Relaxed structures from a DFT study of Mg on Ga's site next to Zn on Ga's site in GaN (P63mc)

They can include metastable forms and reference structures, such as a clean host or a free molecule. Learned potentials proposed many of the starting structures, and made any amorphous part.

A periodic cell (Ga148MgN150Zn, charge -1, net moment 1 μB), relaxed in HSE06:
300
Lattice="15.9242 0 0 -7.9621 13.7908 0 0 0 15.534" pbc="T T T"
Ga 6.373 1.839 0.001
Ga 9.575 1.837 -0.001
Mg -0.014 1.888 0.017
Zn 12.705 1.903 0.045
Ga 4.771 4.59 -0.001
Ga 7.968 4.592 -0.001
Ga 6.37 7.347 0
Ga 3.187 7.355 0.001
Ga 9.551 7.357 0.001
Ga -4.779 10.114 0.001
Ga 1.592 10.112 0
Ga 4.773 10.097 0.002
Ga 7.962 10.107 0.001
Ga 6.354 12.825 0.006
N -0.007 1.839 2.043
N 3.183 1.837 1.953
N 6.371 1.838 1.954
N 9.558 1.837 1.953
N 12.742 1.842 2.037
N -1.593 4.609 1.957
N 1.591 4.601 1.954
N 4.777 4.595 1.954
N 7.963 4.595 1.954
N 11.148 4.602 1.955
N -3.188 7.361 1.955
N 0.001 7.36 1.954
N 3.186 7.355 1.956
N 6.369 7.351 1.954
N 9.552 7.356 1.955
N -4.779 10.113 1.955
N -1.593 10.116 1.953
N 1.593 10.113 1.954
N 4.776 10.108 1.956
N 7.96 10.11 1.954
N -6.371 12.868 1.955
N -3.186 12.872 1.952
N 0 12.872 1.952
N 3.185 12.868 1.955
N 6.367 12.865 1.956
Ga 1.574 0.926 2.592
Ga 4.772 0.922 2.585
Ga 7.967 0.921 2.585
Ga 11.162 0.923 2.594
Ga 14.333 0.929 2.606
Ga -0.008 3.669 2.594
Ga 3.177 3.675 2.583
Ga 6.37 3.676 2.586
Ga 9.563 3.676 2.585
Ga 12.747 3.674 2.594
Ga -1.593 6.436 2.586
Ga 1.59 6.433 2.586
Ga 4.776 6.432 2.588
Ga 7.963 6.433 2.588
Ga 11.148 6.435 2.587
Ga -3.186 9.196 2.588
Ga -0.001 9.195 2.587
Ga 3.184 9.192 2.59
Ga 6.369 9.191 2.588
Ga 9.554 9.194 2.589
Ga -4.782 11.955 2.587
Ga -1.593 11.955 2.586
Ga 1.595 11.954 2.587
Ga 4.777 11.952 2.59
Ga 7.961 11.955 2.588
N 4.778 0.919 4.541
N 7.961 0.919 4.541
N 3.184 3.677 4.542
N 6.369 3.677 4.541
N 9.554 3.677 4.542
N -1.593 6.443 4.544
N 1.592 6.439 4.543
N 4.777 6.434 4.542
N 7.961 6.435 4.542
N 11.145 6.439 4.543
N -3.185 9.197 4.543
N -0.001 9.196 4.542
N 3.183 9.193 4.543
N 6.369 9.191 4.542
N 9.554 9.193 4.543
N 4.775 11.947 4.546
N 7.962 11.949 4.545
N -4.777 11.951 4.543
N -1.593 11.953 4.541
N 1.59 11.95 4.542
N 1.601 0.914 4.557
N 11.138 0.914 4.556
N 14.329 0.908 4.573
N -0.001 3.689 4.56
N 12.739 3.688 4.559
Ga 0 1.839 5.167
Ga 3.184 1.838 5.178
Ga 6.369 1.838 5.175
Ga 9.553 1.838 5.178
Ga 12.738 1.839 5.171
Ga -1.593 4.602 5.182
Ga 1.591 4.598 5.178
Ga 4.775 4.594 5.175
Ga 7.963 4.595 5.175
Ga 11.147 4.599 5.177
Ga -3.186 7.357 5.176
Ga -0.001 7.356 5.175
Ga 3.184 7.354 5.176
Ga 6.369 7.353 5.177
Ga 9.554 7.355 5.176
Ga -4.778 10.114 5.176
Ga -1.593 10.115 5.176
Ga 1.591 10.113 5.177
Ga 4.776 10.111 5.176
Ga 7.961 10.112 5.176
Ga -6.37 12.872 5.178
Ga -3.186 12.873 5.175
Ga 0 12.872 5.175
Ga 3.183 12.87 5.179
Ga 6.368 12.868 5.184
N 0.001 1.839 7.13
N 3.186 1.839 7.133
N 6.369 1.838 7.13
N 9.551 1.839 7.132
N 12.736 1.84 7.132
N -1.593 4.602 7.136
N 1.595 4.599 7.133
N 4.778 4.596 7.129
N 7.96 4.597 7.13
N 11.142 4.6 7.131
N -3.187 7.357 7.13
N 0 7.357 7.129
N 3.185 7.354 7.13
N 6.369 7.353 7.131
N 9.552 7.355 7.13
N -4.778 10.113 7.13
N -1.593 10.114 7.131
N 1.591 10.112 7.13
N 4.776 10.108 7.129
N 7.961 10.109 7.129
N -6.37 12.869 7.133
N -3.185 12.871 7.13
N -0.002 12.871 7.13
N 3.182 12.868 7.132
N 6.368 12.865 7.138
Ga 1.59 0.92 7.763
Ga 4.776 0.919 7.767
Ga 7.961 0.919 7.766
Ga 11.146 0.919 7.762
Ga 14.332 0.921 7.759
Ga 0 3.677 7.763
Ga 3.184 3.677 7.766
Ga 6.369 3.677 7.766
Ga 9.553 3.678 7.766
Ga 12.737 3.679 7.76
Ga -1.593 6.439 7.766
Ga 1.591 6.436 7.766
Ga 4.776 6.434 7.766
Ga 7.961 6.434 7.766
Ga 11.146 6.437 7.766
Ga -3.186 9.194 7.766
Ga -0.001 9.194 7.767
Ga 3.183 9.192 7.766
Ga 6.369 9.191 7.765
Ga 9.554 9.193 7.766
Ga 4.774 11.948 7.763
Ga 7.963 11.948 7.763
Ga -4.778 11.952 7.766
Ga -1.594 11.953 7.767
Ga 1.59 11.951 7.766
N 1.591 0.919 9.717
N 4.777 0.918 9.719
N 7.96 0.918 9.719
N 11.144 0.917 9.714
N 14.331 0.917 9.715
N 0 3.678 9.715
N 3.185 3.677 9.716
N 6.369 3.677 9.719
N 9.552 3.677 9.717
N 12.736 3.681 9.71
N -1.594 6.442 9.715
N 1.591 6.437 9.717
N 4.776 6.434 9.719
N 7.961 6.434 9.719
N 11.146 6.438 9.717
N -3.186 9.196 9.719
N -0.001 9.195 9.719
N 3.183 9.191 9.718
N 6.369 9.19 9.718
N 9.554 9.192 9.718
N 4.772 11.944 9.712
N 7.964 11.945 9.712
N -4.777 11.951 9.718
N -1.594 11.953 9.72
N 1.589 11.95 9.718
Ga 12.736 1.843 10.344
Ga -1.594 4.6 10.349
Ga 6.368 12.862 10.337
Ga -0.001 1.841 10.357
Ga 3.183 1.839 10.355
Ga 6.368 1.838 10.357
Ga 9.554 1.839 10.353
Ga 1.591 4.597 10.353
Ga 4.775 4.594 10.357
Ga 7.962 4.595 10.357
Ga 11.146 4.598 10.354
Ga -3.186 7.356 10.357
Ga -0.001 7.355 10.357
Ga 3.183 7.353 10.356
Ga 6.369 7.352 10.356
Ga 9.554 7.354 10.356
Ga -4.779 10.114 10.356
Ga -1.594 10.114 10.357
Ga 1.591 10.113 10.356
Ga 4.776 10.109 10.354
Ga 7.961 10.111 10.355
Ga -6.372 12.87 10.352
Ga -3.187 12.872 10.357
Ga -0.001 12.871 10.357
Ga 3.184 12.869 10.351
N -0.004 1.841 12.311
N 3.185 1.84 12.301
N 6.37 1.837 12.309
N 9.554 1.84 12.302
N 12.731 1.846 12.291
N -1.596 4.608 12.287
N 1.597 4.601 12.297
N 4.777 4.594 12.309
N 7.962 4.595 12.309
N 11.142 4.601 12.299
N -3.188 7.359 12.307
N 0 7.358 12.307
N 3.185 7.353 12.307
N 6.369 7.351 12.309
N 9.552 7.355 12.307
N -4.779 10.113 12.307
N -1.593 10.115 12.309
N 1.592 10.112 12.308
N 4.776 10.104 12.305
N 7.96 10.107 12.307
N 6.366 12.849 12.279
N -6.374 12.864 12.298
N -3.187 12.872 12.309
N 0.001 12.872 12.309
N 3.186 12.865 12.298
Ga 4.773 0.922 12.947
Ga 7.966 0.921 12.946
Ga 11.151 0.916 12.943
Ga 14.316 0.904 12.894
Ga 3.178 3.676 12.946
Ga 6.369 3.676 12.946
Ga 9.56 3.677 12.945
Ga -1.594 6.437 12.949
Ga 1.591 6.434 12.947
Ga 4.775 6.432 12.946
Ga 7.963 6.433 12.945
Ga 11.147 6.435 12.947
Ga -3.187 9.195 12.946
Ga -0.001 9.194 12.946
Ga 3.183 9.19 12.945
Ga 6.369 9.189 12.945
Ga 9.554 9.193 12.945
Ga 4.776 11.945 12.938
Ga -4.783 11.953 12.947
Ga -1.594 11.954 12.946
Ga 1.595 11.952 12.946
Ga 7.959 11.95 12.939
Ga 1.593 0.914 12.957
Ga -0.007 3.697 12.957
Ga 12.743 3.689 12.954
N 14.276 0.809 14.816
N 1.631 0.879 14.872
N 4.786 0.922 14.899
N 7.968 0.921 14.898
N 11.123 0.878 14.868
N 3.181 3.678 14.898
N 6.371 3.678 14.899
N 9.561 3.678 14.898
N -0.008 3.783 14.866
N 12.746 3.762 14.871
N 4.778 6.432 14.899
N 7.962 6.432 14.898
N -1.596 6.48 14.896
N 1.602 6.458 14.897
N 11.138 6.455 14.898
N -3.187 9.204 14.898
N 0 9.204 14.898
N 3.183 9.19 14.897
N 6.37 9.185 14.899
N 9.552 9.194 14.898
N -4.773 11.941 14.898
N 1.589 11.944 14.898
N 4.764 11.922 14.893
N 7.963 11.939 14.894
N -1.592 11.957 14.898
Ga 3.168 1.828 15.527
Ga -1.591 4.626 15.524
Ga 1.575 4.608 15.526
Ga 11.162 4.607 15.529
Ga -3.189 7.366 15.532
Ga 0.002 7.363 15.531
Ga -1.593 10.117 15.532
Ga -6.367 12.879 15.529
Ga -3.189 12.874 15.531
Ga 0.004 12.873 15.532
Ga 3.187 12.869 15.532

A periodic cell (Ga148MgN150Zn, charge -2), relaxed in HSE06:
300
Lattice="15.9242 0 0 -7.9621 13.7908 0 0 0 15.534" pbc="T T T"
Mg 0.008 1.834 0
Ga 3.185 1.824 0.005
Ga 6.37 1.836 0.004
Ga 9.552 1.838 0.003
Ga 4.768 4.591 0.003
Ga 7.96 4.596 0.002
Ga 11.154 4.593 0.001
Ga -3.186 7.357 0.003
Ga 3.187 7.356 0.002
Ga 6.369 7.355 0.002
Ga 9.554 7.356 0.002
Ga -4.775 10.114 0.004
Ga -1.594 10.113 0
Ga 1.593 10.112 0
Ga 4.777 10.11 0.002
Ga 7.962 10.124 0.003
Ga -6.358 12.878 0.005
Ga -0.001 12.872 0
N 3.255 1.876 1.923
N -6.367 12.791 1.923
N 6.388 1.838 1.956
N 9.551 1.839 1.956
N 12.715 1.838 1.955
N -0.065 1.876 2.009
N -1.604 4.618 1.955
N 1.593 4.604 1.954
N 4.785 4.612 1.954
N 7.963 4.598 1.955
N 11.143 4.599 1.955
N -3.187 7.358 1.956
N 0 7.359 1.954
N 3.185 7.359 1.957
N 6.369 7.355 1.955
N 9.553 7.353 1.955
N -4.768 10.097 1.956
N -1.59 10.112 1.955
N 1.592 10.113 1.954
N 4.774 10.11 1.957
N 7.953 10.099 1.954
N -3.181 12.869 1.95
N 0.001 12.869 1.955
N 3.181 12.869 1.954
N 6.363 12.867 1.954
Zn 1.577 0.928 2.58
Ga 4.764 0.93 2.578
Ga 7.963 0.919 2.59
Ga 11.147 0.921 2.587
Ga 14.352 0.939 2.583
Ga -0.007 3.65 2.583
Ga 3.181 3.66 2.574
Ga 6.364 3.675 2.583
Ga 9.555 3.677 2.587
Ga 12.747 3.672 2.579
Ga -1.594 6.434 2.587
Ga 1.592 6.426 2.585
Ga 4.777 6.436 2.588
Ga 7.961 6.436 2.588
Ga 11.148 6.435 2.587
Ga -3.185 9.192 2.59
Ga 0 9.192 2.587
Ga 3.185 9.193 2.59
Ga 6.369 9.194 2.588
Ga 9.553 9.199 2.583
Ga -4.794 11.958 2.578
Ga -1.599 11.955 2.585
Ga 1.593 11.952 2.587
Ga 4.785 11.957 2.585
Ga 7.975 11.963 2.574
N 4.782 0.919 4.542
N 7.963 0.918 4.546
N 11.14 0.918 4.545
N 3.187 3.681 4.542
N 6.371 3.678 4.542
N 9.553 3.678 4.543
N 12.737 3.678 4.542
N -1.595 6.442 4.545
N 1.593 6.44 4.544
N 4.778 6.438 4.545
N 7.961 6.436 4.544
N 11.146 6.436 4.543
N -3.184 9.193 4.546
N 0 9.195 4.543
N 3.183 9.194 4.545
N 6.368 9.191 4.545
N 9.554 9.192 4.542
N -4.775 11.947 4.542
N 4.773 11.948 4.544
N 7.96 11.948 4.542
N -1.592 11.951 4.542
N 1.591 11.951 4.543
N 1.598 0.916 4.631
N 14.315 0.913 4.559
N -0.003 3.694 4.559
Ga 0.009 1.833 5.151
Ga 3.171 1.831 5.171
Ga 6.364 1.837 5.172
Ga 9.554 1.838 5.177
Ga 12.741 1.836 5.175
Ga -1.59 4.596 5.175
Ga 1.591 4.592 5.172
Ga 4.771 4.593 5.171
Ga 7.96 4.596 5.175
Ga 11.149 4.595 5.173
Ga -3.185 7.356 5.177
Ga 0 7.353 5.175
Ga 3.183 7.354 5.175
Ga 6.368 7.355 5.177
Ga 9.554 7.357 5.175
Ga -4.779 10.118 5.172
Ga -1.594 10.114 5.176
Ga 1.592 10.113 5.177
Ga 4.777 10.114 5.175
Ga 7.962 10.12 5.171
Ga -6.37 12.886 5.171
Ga -3.192 12.875 5.169
Ga -0.002 12.871 5.176
Ga 3.186 12.872 5.175
Ga 6.373 12.874 5.172
N -0.01 1.844 7.133
N 3.196 1.845 7.141
N 6.373 1.839 7.13
N 9.553 1.839 7.132
N 12.733 1.84 7.133
N -1.597 4.601 7.133
N 1.594 4.6 7.133
N 4.78 4.6 7.129
N 7.962 4.597 7.131
N 11.144 4.598 7.13
N -3.187 7.355 7.132
N -0.001 7.357 7.131
N 3.185 7.356 7.131
N 6.37 7.354 7.132
N 9.554 7.354 7.131
N -4.777 10.109 7.13
N -1.592 10.113 7.131
N 1.592 10.113 7.132
N 4.776 10.111 7.131
N 7.961 10.108 7.129
N -6.37 12.858 7.141
N -3.183 12.87 7.128
N 0 12.87 7.131
N 3.183 12.87 7.131
N 6.368 12.867 7.133
Ga 1.589 0.921 7.743
Ga 4.776 0.92 7.763
Ga 7.961 0.92 7.765
Ga 11.147 0.919 7.765
Ga 14.334 0.922 7.76
Ga -0.001 3.673 7.76
Ga 3.186 3.677 7.763
Ga 6.368 3.677 7.764
Ga 9.554 3.678 7.766
Ga 12.739 3.677 7.764
Ga -1.593 6.435 7.765
Ga 1.592 6.434 7.764
Ga 4.777 6.434 7.765
Ga 7.962 6.435 7.766
Ga 11.146 6.435 7.766
Ga -3.186 9.194 7.765
Ga -0.001 9.193 7.767
Ga 3.185 9.193 7.767
Ga 6.37 9.194 7.765
Ga 9.554 9.195 7.764
Ga -4.779 11.952 7.763
Ga -1.595 11.953 7.765
Ga 1.592 11.952 7.767
Ga 4.778 11.953 7.764
Ga 7.963 11.951 7.763
N 1.592 0.919 9.707
N 4.782 0.917 9.716
N 7.963 0.918 9.719
N 11.144 0.917 9.717
N 14.33 0.919 9.715
N -0.001 3.679 9.715
N 3.188 3.681 9.714
N 6.371 3.678 9.717
N 9.554 3.678 9.72
N 12.736 3.679 9.714
N -1.593 6.438 9.717
N 1.592 6.439 9.716
N 4.778 6.436 9.719
N 7.962 6.435 9.72
N 11.146 6.435 9.72
N -3.184 9.193 9.719
N 0 9.194 9.721
N 3.184 9.194 9.72
N 6.369 9.192 9.719
N 9.554 9.192 9.718
N -4.773 11.948 9.716
N 4.773 11.95 9.716
N 7.96 11.947 9.714
N -1.591 11.95 9.718
N 1.592 11.951 9.721
Ga 3.182 1.838 10.346
Ga -6.37 12.873 10.346
Ga 0.002 1.837 10.362
Ga 6.368 1.838 10.356
Ga 9.555 1.838 10.357
Ga 12.741 1.839 10.353
Ga -1.592 4.595 10.353
Ga 1.592 4.596 10.352
Ga 4.776 4.595 10.357
Ga 7.961 4.596 10.357
Ga 11.149 4.595 10.358
Ga -3.184 7.354 10.357
Ga 0 7.353 10.358
Ga 3.184 7.354 10.357
Ga 6.369 7.355 10.357
Ga 9.555 7.356 10.358
Ga -4.778 10.114 10.356
Ga -1.593 10.113 10.357
Ga 1.592 10.113 10.358
Ga 4.777 10.114 10.357
Ga 7.962 10.115 10.357
Ga -3.186 12.871 10.355
Ga -0.001 12.871 10.357
Ga 3.186 12.872 10.358
Ga 6.37 12.871 10.352
N 0.001 1.838 12.308
N 3.194 1.842 12.288
N 6.374 1.84 12.304
N 9.553 1.839 12.307
N 12.732 1.843 12.295
N -1.6 4.601 12.295
N 1.599 4.602 12.292
N 4.781 4.599 12.306
N 7.962 4.597 12.309
N 11.145 4.598 12.309
N -3.186 7.355 12.307
N 0 7.355 12.309
N 3.186 7.356 12.307
N 6.37 7.354 12.309
N 9.554 7.354 12.309
N -4.777 10.108 12.304
N -1.592 10.112 12.309
N 1.592 10.113 12.31
N 4.777 10.111 12.307
N 7.962 10.108 12.306
N -6.369 12.861 12.288
N -3.183 12.87 12.303
N 0 12.871 12.308
N 3.185 12.871 12.309
N 6.368 12.862 12.292
Ga 4.774 0.921 12.946
Ga 7.961 0.92 12.948
Ga 3.181 3.674 12.944
Ga 6.368 3.676 12.948
Ga 9.556 3.677 12.948
Ga 12.744 3.674 12.949
Ga 4.776 6.433 12.948
Ga 7.962 6.435 12.947
Ga 11.148 6.435 12.948
Ga -3.186 9.193 12.948
Ga -0.001 9.191 12.948
Ga 3.186 9.192 12.948
Ga 6.371 9.195 12.948
Ga 9.554 9.196 12.948
Ga -4.781 11.953 12.946
Ga -1.595 11.953 12.948
Ga 1.594 11.953 12.948
Ga 7.963 11.957 12.944
Ga 1.605 0.912 12.961
Ga 11.151 0.922 12.95
Ga 14.325 0.914 12.958
Ga 0.001 3.685 12.958
Ga -1.593 6.43 12.95
Ga 1.593 6.429 12.95
Ga 4.783 11.953 12.95
N 1.678 0.869 14.86
N 4.806 0.915 14.886
N 7.964 0.919 14.897
N 11.126 0.919 14.898
N 14.252 0.872 14.861
N 3.187 3.684 14.886
N 6.371 3.679 14.899
N 9.553 3.679 14.9
N 12.737 3.678 14.898
N 0.001 3.769 14.861
N 4.78 6.437 14.898
N 7.962 6.435 14.899
N 11.144 6.436 14.9
N -1.603 6.453 14.898
N 1.603 6.455 14.898
N -3.184 9.192 14.897
N 0 9.195 14.899
N 3.185 9.193 14.899
N 6.37 9.19 14.898
N 9.554 9.191 14.899
N -4.76 11.929 14.886
N -1.588 11.949 14.898
N 1.591 11.95 14.899
N 4.766 11.933 14.898
N 7.957 11.946 14.886
Ga 12.748 1.823 15.531
Ga -1.575 4.597 15.531
Ga 1.58 4.595 15.528
Ga 0 7.35 15.532
Ga -3.19 12.874 15.53
Ga 3.188 12.873 15.532
Ga 6.365 12.883 15.528

A periodic cell (Ga148MgN150Zn, net moment 2 μB), relaxed in DD-r2SCAN (18.4% exact exchange):
300
Lattice="15.8551 0 0 -7.9275 13.7309 0 0 0 15.4707" pbc="T T T"
Ga -0.018 1.774 0.026
Ga 9.507 1.829 0.002
Ga 12.672 1.825 0.009
Ga -1.644 4.591 0.026
Ga 7.929 4.579 0.002
Ga 11.08 4.58 0.007
Ga -3.175 7.329 0.004
Ga 9.51 7.325 0.002
Ga -4.76 10.069 0.002
Ga -1.589 10.074 0.003
Ga 4.758 10.071 0.002
Ga 7.927 10.067 0.002
Ga -6.34 12.81 0.004
Ga -3.169 12.811 0.003
Ga -0.003 12.815 0
Ga 3.166 12.813 0.002
Ga 6.335 12.8 0.007
N 3.17 1.825 1.944
N 6.34 1.83 1.942
N 9.51 1.83 1.946
N 4.753 4.575 1.939
N 7.925 4.578 1.946
N 11.091 4.577 1.949
N -3.176 7.324 1.947
N -0.007 7.327 1.944
N 3.166 7.322 1.939
N 6.34 7.323 1.942
N 9.511 7.324 1.945
N -4.759 10.069 1.946
N -1.59 10.07 1.947
N 1.583 10.069 1.942
N 4.755 10.068 1.946
N 7.926 10.068 1.945
N -6.344 12.812 1.947
N -3.173 12.813 1.947
N -0.003 12.815 1.944
N 3.168 12.814 1.946
N 6.338 12.811 1.949
N -0.008 1.818 1.959
N 12.679 1.829 1.951
N -1.602 4.578 1.959
N 1.564 4.565 1.986
Ga 1.589 0.914 2.582
Ga 4.754 0.916 2.577
Ga 7.923 0.915 2.577
Ga 11.092 0.912 2.581
Ga 14.261 0.909 2.589
Ga 0.001 3.663 2.585
Ga 3.151 3.666 2.567
Ga 6.334 3.662 2.574
Ga 9.506 3.661 2.582
Ga 12.673 3.659 2.589
Ga -1.586 6.413 2.582
Ga 1.578 6.39 2.567
Ga 4.749 6.405 2.568
Ga 7.923 6.408 2.577
Ga 11.095 6.409 2.582
Ga 3.167 9.148 2.574
Ga -3.173 9.155 2.581
Ga -0.002 9.152 2.577
Ga 6.339 9.151 2.577
Ga 9.511 9.153 2.58
Ga -4.757 11.899 2.581
Ga -1.587 11.9 2.58
Ga 1.582 11.898 2.577
Ga 4.751 11.896 2.582
Ga 7.925 11.898 2.582
N 1.583 0.914 4.527
N 4.756 0.913 4.522
N 7.925 0.915 4.522
N 11.095 0.914 4.525
N 14.264 0.912 4.531
N -0.013 3.655 4.535
N 3.172 3.658 4.524
N 6.342 3.661 4.52
N 9.51 3.661 4.525
N 12.677 3.66 4.531
N -1.589 6.407 4.527
N 1.582 6.412 4.524
N 4.755 6.408 4.517
N 7.927 6.408 4.522
N 11.096 6.408 4.526
N -3.174 9.154 4.525
N -0.003 9.156 4.522
N 3.169 9.155 4.52
N 6.341 9.154 4.522
N 9.512 9.154 4.524
N -4.759 11.899 4.525
N -1.588 11.9 4.524
N 1.583 11.9 4.522
N 4.753 11.9 4.525
N 7.925 11.899 4.526
Ga 1.583 4.576 5.142
Ga 4.754 4.577 5.148
Ga 3.169 7.322 5.148
Ga -0.004 1.829 5.16
Ga 3.171 1.832 5.153
Ga 6.34 1.831 5.153
Ga 9.509 1.83 5.157
Ga 12.679 1.829 5.16
Ga -1.59 4.576 5.16
Ga 7.924 4.577 5.154
Ga 11.093 4.577 5.159
Ga -3.173 7.323 5.158
Ga 0 7.324 5.153
Ga 6.339 7.322 5.152
Ga 9.51 7.323 5.157
Ga -4.758 10.069 5.158
Ga -1.587 10.069 5.156
Ga 1.584 10.068 5.153
Ga 4.754 10.067 5.154
Ga 7.925 10.068 5.157
Ga -6.344 12.815 5.158
Ga -3.172 12.816 5.156
Ga -0.002 12.815 5.156
Ga 3.167 12.814 5.157
Ga 6.339 12.812 5.159
N -0.002 1.83 7.106
N 3.171 1.829 7.099
N 6.342 1.831 7.098
N 9.511 1.831 7.102
N 12.681 1.83 7.104
N -1.588 4.577 7.106
N 1.586 4.578 7.094
N 4.759 4.579 7.094
N 7.928 4.578 7.099
N 11.097 4.578 7.104
N -3.173 7.324 7.103
N -0.002 7.325 7.099
N 3.173 7.326 7.094
N 6.344 7.325 7.097
N 9.513 7.324 7.102
N -4.757 10.07 7.104
N -1.587 10.07 7.101
N 1.584 10.071 7.098
N 4.757 10.071 7.099
N 7.928 10.071 7.102
N -6.343 12.815 7.103
N -3.172 12.815 7.101
N -0.001 12.816 7.101
N 3.169 12.816 7.102
N 6.341 12.815 7.104
Ga 1.586 0.917 7.73
Ga 4.757 0.916 7.731
Ga 7.925 0.915 7.733
Ga 11.095 0.914 7.735
Ga 14.267 0.915 7.734
Ga 0.005 3.665 7.731
Ga 3.173 3.664 7.724
Ga 6.342 3.662 7.729
Ga 9.511 3.661 7.734
Ga 12.682 3.661 7.734
Ga -1.585 6.409 7.73
Ga 1.588 6.41 7.724
Ga 4.758 6.409 7.726
Ga 7.927 6.408 7.732
Ga 11.097 6.408 7.735
Ga -3.171 9.154 7.734
Ga 0 9.155 7.731
Ga 3.171 9.155 7.729
Ga 6.341 9.154 7.732
Ga 9.512 9.154 7.735
Ga -4.757 11.901 7.734
Ga -1.587 11.9 7.733
Ga 1.584 11.9 7.733
Ga 4.755 11.9 7.734
Ga 7.927 11.9 7.735
N 1.585 0.918 9.677
N 4.758 0.915 9.675
N 7.926 0.915 9.678
N 11.096 0.915 9.681
N 14.266 0.917 9.68
N 0.009 3.668 9.683
N 3.181 3.661 9.666
N 6.348 3.661 9.672
N 9.515 3.661 9.679
N 12.683 3.659 9.68
N -1.585 6.407 9.677
N 1.589 6.418 9.666
N 4.762 6.412 9.669
N 7.93 6.409 9.677
N 11.1 6.408 9.681
N -3.171 9.153 9.681
N -0.001 9.157 9.675
N 3.173 9.161 9.672
N 6.344 9.157 9.677
N 9.513 9.155 9.68
N -4.758 11.902 9.681
N -1.587 11.9 9.678
N 1.584 11.901 9.678
N 4.756 11.903 9.679
N 7.927 11.903 9.681
Ga -0.002 1.836 10.303
Ga 3.174 1.835 10.305
Ga 6.342 1.833 10.311
Ga 9.51 1.831 10.312
Ga 12.68 1.829 10.313
Ga -1.583 4.574 10.303
Ga 1.608 4.591 10.313
Ga 4.765 4.581 10.304
Ga 7.929 4.578 10.31
Ga 11.098 4.576 10.312
Ga -3.169 7.321 10.312
Ga 0.004 7.325 10.305
Ga 3.178 7.329 10.304
Ga 6.344 7.325 10.31
Ga 9.514 7.324 10.312
Ga -4.757 10.07 10.311
Ga -1.584 10.07 10.311
Ga 1.587 10.069 10.311
Ga 4.758 10.071 10.31
Ga 7.927 10.071 10.312
Ga -6.343 12.819 10.312
Ga -3.171 12.817 10.311
Ga -0.001 12.816 10.312
Ga 3.169 12.815 10.312
Ga 6.341 12.817 10.312
N -0.013 1.776 12.246
N 3.174 1.828 12.244
N -1.64 4.594 12.246
N 1.664 4.623 12.232
N 4.788 4.587 12.24
N -0.001 7.328 12.244
N 3.195 7.347 12.24
N 6.343 1.832 12.255
N 9.51 1.83 12.258
N 12.677 1.827 12.261
N 7.937 4.581 12.254
N 11.093 4.577 12.258
N -3.168 7.32 12.259
N 6.352 7.33 12.254
N 9.519 7.326 12.258
N -4.756 10.071 12.257
N -1.586 10.07 12.256
N 1.587 10.071 12.255
N 4.763 10.077 12.254
N 7.932 10.074 12.258
N -6.344 12.821 12.259
N -3.171 12.816 12.256
N -0.002 12.815 12.257
N 3.168 12.815 12.258
N 6.339 12.812 12.258
Ga 1.604 0.927 12.906
Ga 4.76 0.918 12.894
Ga 7.925 0.914 12.892
Ga 11.09 0.911 12.894
Ga 14.255 0.911 12.9
Zn 0.075 3.706 12.856
Ga 3.211 3.667 12.891
Ga 6.353 3.665 12.892
Ga 9.51 3.659 12.893
Ga 12.672 3.653 12.9
Ga -1.567 6.419 12.906
Ga 1.609 6.441 12.891
Ga 4.763 6.413 12.886
Ga 7.93 6.41 12.891
Ga 11.099 6.406 12.895
Ga -3.166 9.159 12.895
Ga 0.003 9.157 12.894
Ga 3.178 9.163 12.892
Ga 6.344 9.157 12.891
Ga 9.513 9.155 12.893
Ga -4.751 11.904 12.895
Ga -1.585 11.901 12.893
Ga 1.582 11.9 12.892
Ga 4.752 11.9 12.893
Ga 7.926 11.903 12.896
N 1.586 0.912 14.843
N 4.766 0.896 14.834
N 7.927 0.913 14.836
N 11.092 0.913 14.838
N 14.25 0.896 14.841
N -0.138 3.583 14.847
N 3.255 3.61 14.795
N 6.364 3.66 14.834
N 9.511 3.659 14.836
N 12.657 3.655 14.841
N -1.589 6.411 14.843
N 4.758 6.409 14.83
N 7.929 6.41 14.836
N 11.097 6.409 14.839
N 1.582 6.508 14.795
N -3.174 9.156 14.836
N -0.013 9.173 14.834
N 3.18 9.175 14.834
N 6.344 9.156 14.836
N 9.513 9.155 14.837
N -4.757 11.898 14.836
N -1.587 11.9 14.835
N 1.582 11.902 14.836
N 4.753 11.901 14.836
N 7.927 11.9 14.839
Mg 1.627 4.602 15.419
Ga 3.187 1.836 15.467
Ga 6.34 1.831 15.467
Ga 4.761 4.567 15.459
Ga 0.012 7.336 15.467
Ga 3.163 7.333 15.459
Ga 6.338 7.322 15.467
Ga 1.584 10.069 15.467
